{"formula": "Ba2GeO6Ta", "sg": "P4/mmm, #123", "xc": "MACE-MPA-0 (machine-learned potential)", "atomic volume [Å^3/atom]": 14}